formula & symmetry & case & functional & density of states N(E) averaged over approximately EF ± 0.2 eV [states/eV per atom] \\
\hline
ZnSn2CaSe4 & No. 99 & at 2 GPa & optB88-vdW & 0.236 \\